With DFT (r2SCAN), we obtain for PtNiMn₂Sb₂ in #160 a calculated energy gap of 0.00 eV.
With hybrid DFT (HSE06), we obtain for K₃TlTe₂O₆ in #143 a calculated energy gap of 3.88 eV.
With r²SCANh, we obtain for Al₂₄In₇LuP₃₂ in #215 a calculated energy gap of 2.48 eV.
With HSEsol, we obtain for In₈ZnY₇Te₁₆ in #8 a calculated energy gap of 0.00 eV.
Calculations on Ba3Ru2O9 in R-3m with DFT (r2SCAN) yield a calculated energy gap of 0.00 eV.
Calculations on Pb2UO5 in P21/c with r²SCAN+rVV10 yield a calculated energy gap of 1.76 eV.
Calculations on ScCsS₂ in #166 with hybrid DFT (HSE06) yield a calculated energy gap of 2.58 eV.
Calculations on Mg₂K₃Cl₇ in #139 with hybrid DFT (HSE06) yield a calculated energy gap of 6.22 eV.
Calculations on GaSe₂ in #2 with HSE06+D3 yield a calculated energy gap of 1.32 eV.
Calculations on CoOs in Pmma with DFT (r2SCAN) yield a calculated energy gap of 0.00 eV.
Calculations on Bi3AsTe3 in P21/m with evGW0 yield a calculated energy gap of 0.40 eV.
Calculations on Hg₂MgSe₃ in #44 with evGW0 yield a calculated energy gap of 1.16 eV.
Calculations on CdNdCsTe₃ in #63 with r²SCAN+rVV10 (remark: 4f levels left out) yield a calculated energy gap of 1.76 eV.
With r²SCAN+rVV10, we obtain for In₄RhCeSb in #123 a calculated energy gap of 0.00 eV.
With hybrid DFT (HSE06), we obtain for BaP₁₀ in #36 a calculated energy gap of 1.97 eV.
Calculations on UCaBa₂O₆ in #14 with DD-r²SCANH with spin-orbit coupling yield a calculated energy gap of 4.80 eV.
With r²SCAN0, we obtain for RhAl₁₅Y₁₆O₄₈ in #2 a calculated energy gap of 6.00 eV.
Calculations on Pd13B2 in P-1 with DFT (r2SCAN) yield a calculated energy gap of 0.00 eV.
With hybrid DFT (HSE06), we obtain for Al₃₁MnO₄₈ in #1 a calculated energy gap of 2.86 eV.
With hybrid DFT (HSE06), we obtain for Ga₁₀Ge₂O₁₉ in #36 a calculated energy gap of 3.44 eV.
Calculations on GaCdSbTe in #160 with r²SCANh yield a calculated energy gap of 0.73 eV.
With hybrid DFT (HSE06), we obtain for TaCaO₄ in #2 a calculated energy gap of 5.28 eV.
With HSE06+D3, we obtain for zinc-blende GaP in F-43m a calculated energy gap of 2.22 eV. As measured, it has a band gap of 2.3 eV (p-type).
With hybrid DFT (HSE06), we obtain for Sr5Sn2P6 in Pbam a calculated energy gap of 1.02 eV.